Calculated properties

WMoS₄ (P6̄m2, hexagonal), -1% [112̄0] uniaxial strain; r2SCAN+D3(BJ); a-axis lattice constant 3.167 angstrom; cell length c 12.38 angstrom; calculated density 6.344 g/cm3; average nearest-neighbour interatomic distance 2.397 angstrom; shortest S–X distance (X in the first shell) 2.395 angstrom; longest S–neighbour distance in the first coordination sphere 2.408 angstrom
YBiO2Se (I4mm); r2SCAN; a-axis lattice constant 3.843 angstrom; cell length c 12.19 angstrom; calculated density 7.542 g/cm3; average nearest-neighbour interatomic distance 2.443 angstrom; average bond length from Y to its 4 closest atoms 2.277 angstrom
AlB₃N₄ (P4̄3m, cubic), under an applied pressure of 16 GPa; r2SCAN; a-axis lattice constant 3.766 angstrom; calculated density 3.589 g/cm3; average nearest-neighbour interatomic distance 1.614 angstrom; shortest B–X distance (X in the first shell) 1.595 angstrom; longest B–neighbour distance in the first coordination sphere 1.595 angstrom; relative volume variation -4.447 %
Ga₂Al₂PAs₃ (Fmm2, orthorhombic), (001) biaxial strain, ε = +1.5%; r2SCAN; a-axis lattice constant 8.071 angstrom; unit-cell edge length b 8.071 angstrom; cell length c 11.08 angstrom; calculated density 4.135 g/cm3; average nearest-neighbour interatomic distance 2.420 angstrom; shortest P–X distance (X in the first shell) 2.392 angstrom
Hf₂RhCu₃ (P4mm, tetragonal), under an applied pressure of 16 GPa; r2SCAN; a-axis lattice constant 3.217 angstrom; cell length c 8.106 angstrom; calculated density 12.88 g/cm3; average nearest-neighbour interatomic distance 2.606 angstrom; shortest Cu–X distance (X in the first shell) 2.564 angstrom; longest Cu–neighbour distance in the first coordination sphere 2.829 angstrom
ZrWS2Te2 (P3m1), at 6 GPa; r2SCAN+rVV10; a-axis lattice constant 3.444 angstrom; cell length c 12.52 angstrom; calculated density 7.672 g/cm3; average nearest-neighbour interatomic distance 2.571 angstrom; shortest S–X distance (X in the first shell) 2.439 angstrom; longest S–neighbour distance in the first coordination sphere 2.479 angstrom
chalcopyrite CuBSe₂, -1.5% [110] uniaxial strain; r2SCAN; a-axis lattice constant 5.246 angstrom; cell length c 9.752 angstrom; calculated density 5.750 g/cm3; average nearest-neighbour interatomic distance 2.153 angstrom; shortest Cu–X distance (X in the first shell) 2.362 angstrom; longest Cu–neighbour distance in the first coordination sphere 2.375 angstrom
Rb₂TeO₃ (P321, trigonal), (0001) biaxial strain, ε = +0.75%; HSE06; a-axis lattice constant 6.615 angstrom; cell length c 7.560 angstrom; calculated density 4.017 g/cm3; average nearest-neighbour interatomic distance 2.224 angstrom; shortest Rb–X distance (X in the first shell) 2.868 angstrom; longest Rb–neighbour distance in the first coordination sphere 3.214 angstrom
Pb₂SnSTe₂ (P3m1, trigonal), under an applied pressure of 3 GPa; r2SCAN; a-axis lattice constant 4.370 angstrom; cell length c 10.66 angstrom; calculated density 7.729 g/cm3; average nearest-neighbour interatomic distance 3.041 angstrom; shortest Pb–X distance (X in the first shell) 2.965 angstrom; longest Pb–neighbour distance in the first coordination sphere 3.193 angstrom
chalcopyrite MgSnSb₂; r2SCAN; a-axis lattice constant 6.565 angstrom; cell length c 12.92 angstrom; calculated density 4.613 g/cm3; average nearest-neighbour interatomic distance 2.825 angstrom
Pb₅SnTe₆ (C2/m, monoclinic), (100) biaxial strain, ε = +0.75%; HSE06; a-axis lattice constant 7.906 angstrom; unit-cell edge length b 13.87 angstrom; cell length c 8.011 angstrom; calculated density 7.714 g/cm3; average nearest-neighbour interatomic distance 3.229 angstrom; shortest Te–X distance (X in the first shell) 3.208 angstrom
ZrCoNiSi2 (I-4m2), +2% uniaxial strain along [001]; r2SCAN; a-axis lattice constant 3.735 angstrom; cell length c 9.782 angstrom; calculated density 6.449 g/cm3; average nearest-neighbour interatomic distance 2.381 angstrom; shortest Ni–X distance (X in the first shell) 2.252 angstrom; longest Ni–neighbour distance in the first coordination sphere 2.252 angstrom
Cu4Zr2Se3S3 (Cm), -1.5% biaxial strain in the (001) plane; r2SCAN; a-axis lattice constant 18.77 angstrom; unit-cell edge length b 3.754 angstrom; cell length c 6.805 angstrom; calculated density 5.374 g/cm3; average nearest-neighbour interatomic distance 2.334 angstrom; shortest S–X distance (X in the first shell) 2.248 angstrom
IrRh (I4₁/amd, tetragonal); r2SCAN; a-axis lattice constant 3.820 angstrom; cell length c 7.639 angstrom; calculated density 17.59 g/cm3; average nearest-neighbour interatomic distance 2.701 angstrom
Sr₆ZrO₈ (Fm3̄m, cubic), +3% [111] uniaxial strain; r2SCAN; a-axis lattice constant 10.20 angstrom; calculated density 4.663 g/cm3; average nearest-neighbour interatomic distance 2.360 angstrom; shortest Sr–X distance (X in the first shell) 2.540 angstrom; longest Sr–neighbour distance in the first coordination sphere 2.601 angstrom; mean ε_trans -0.679 %
InSbCl6 (P312); r2SCAN+D3(BJ); a-axis lattice constant 6.601 angstrom; cell length c 6.031 angstrom; calculated density 3.278 g/cm3; average nearest-neighbour interatomic distance 2.552 angstrom
MgZr₂Rh (P4mm, tetragonal), under an applied pressure of 4.5 GPa; r2SCAN; a-axis lattice constant 3.217 angstrom; cell length c 7.283 angstrom; calculated density 6.823 g/cm3; average nearest-neighbour interatomic distance 2.821 angstrom; shortest Rh–X distance (X in the first shell) 2.732 angstrom; longest Rh–neighbour distance in the first coordination sphere 2.741 angstrom
HfPdNi₂Ge₂ (P4mm, tetragonal); r2SCAN; a-axis lattice constant 3.762 angstrom; cell length c 6.210 angstrom; calculated density 10.35 g/cm3; average nearest-neighbour interatomic distance 2.459 angstrom; shortest Pd–X distance (X in the first shell) 2.546 angstrom; longest Pd–neighbour distance in the first coordination sphere 3.289 angstrom
RbScGeCl₆ (P312, trigonal); HSE06; a-axis lattice constant 6.782 angstrom; calculated density 2.387 g/cm3; average nearest-neighbour interatomic distance 2.611 angstrom; shortest Ge–X distance (X in the first shell) 2.670 angstrom; longest Ge–neighbour distance in the first coordination sphere 2.670 angstrom
LaAuInGa₂ (C2, monoclinic); r2SCAN; a-axis lattice constant 6.260 angstrom; unit-cell edge length b 11.25 angstrom; cell length c 4.391 angstrom; calculated density 8.853 g/cm3; average nearest-neighbour interatomic distance 2.723 angstrom; average bond length from Au to its 5 closest atoms 2.638 angstrom
In₄Al₂NSbAs₄ (Pm, monoclinic), +0.5% [100] uniaxial strain; r2SCAN; a-axis lattice constant 7.230 angstrom; unit-cell edge length b 4.092 angstrom; cell length c 10.17 angstrom; calculated density 5.235 g/cm3; average nearest-neighbour interatomic distance 2.427 angstrom; shortest N–X distance (X in the first shell) 2.179 angstrom
LiAlSn₂O₆ (R3, rhombohedral); r2SCAN; a-axis lattice constant 5.120 angstrom; cell length c 13.96 angstrom; calculated density 5.777 g/cm3; average nearest-neighbour interatomic distance 1.940 angstrom
HfTi₂N₂ (C2/m, monoclinic); r2SCAN; a-axis lattice constant 5.155 angstrom; unit-cell edge length b 9.607 angstrom; cell length c 3.118 angstrom; calculated density 8.159 g/cm3; average nearest-neighbour interatomic distance 2.098 angstrom; average bond length from N to its 6 closest atoms 2.129 angstrom
AlAu₂Cu₉ (P3̄m1, trigonal); r2SCAN; a-axis lattice constant 5.244 angstrom; cell length c 6.435 angstrom; calculated density 10.76 g/cm3; average nearest-neighbour interatomic distance 2.583 angstrom
InGeSbSe4 (R3m); r2SCAN+rVV10; a-axis lattice constant 3.974 angstrom; cell length c 38.82 angstrom; calculated density 5.864 g/cm3; average nearest-neighbour interatomic distance 2.716 angstrom; shortest In–X distance (X in the first shell) 2.685 angstrom; longest In–neighbour distance in the first coordination sphere 2.865 angstrom
NaSnBr₃ (Cmc2₁, orthorhombic); r2SCAN+rVV10; a-axis lattice constant 4.258 angstrom; unit-cell edge length b 20.44 angstrom; cell length c 7.258 angstrom; calculated density 4.011 g/cm3; average nearest-neighbour interatomic distance 2.852 angstrom
YScIn₂N₄ (P4/mmm, tetragonal), (001) biaxial strain, ε = +1.2%; r2SCAN; a-axis lattice constant 4.740 angstrom; cell length c 4.669 angstrom; calculated density 6.641 g/cm3; average nearest-neighbour interatomic distance 2.334 angstrom; shortest Y–X distance (X in the first shell) 2.334 angstrom; longest Y–neighbour distance in the first coordination sphere 2.370 angstrom
SrCu₂Al₃ (P6/mmm, hexagonal); r2SCAN; a-axis lattice constant 5.505 angstrom; cell length c 4.094 angstrom; calculated density 4.569 g/cm3; average nearest-neighbour interatomic distance 2.689 angstrom
TaVIr₆Al₄ (I4/mmm, tetragonal), -1.2% [001] uniaxial strain; PBEsol; a-axis lattice constant 4.089 angstrom; cell length c 19.69 angstrom; calculated density 15.06 g/cm3; average nearest-neighbour interatomic distance 2.592 angstrom; shortest Al–X distance (X in the first shell) 2.561 angstrom; longest Al–neighbour distance in the first coordination sphere 2.575 angstrom
CeZrPd₂Sb₂ (C2/m, monoclinic), -3% [112̄0] uniaxial strain; PBEsol; a-axis lattice constant 7.985 angstrom; unit-cell edge length b 4.419 angstrom; cell length c 7.136 angstrom; calculated density 9.073 g/cm3; average nearest-neighbour interatomic distance 2.772 angstrom; shortest Pd–X distance (X in the first shell) 2.651 angstrom
omega-Nb (P6/mmm, hexagonal); r2SCAN; a-axis lattice constant 4.885 angstrom; cell length c 2.666 angstrom; calculated density 8.401 g/cm3; average nearest-neighbour interatomic distance 2.666 angstrom; vs experiment: Nb (bc cubic, Im-3m): density 8.57 g/cm³ (293 K)
AlSnTe₃ (P3̄1m, trigonal), (0001) biaxial strain, ε = -1%; r2SCAN+rVV10; a-axis lattice constant 7.064 angstrom; cell length c 7.360 angstrom; calculated density 5.519 g/cm3; average nearest-neighbour interatomic distance 2.762 angstrom; shortest Te–X distance (X in the first shell) 2.749 angstrom; longest Te–neighbour distance in the first coordination sphere 2.835 angstrom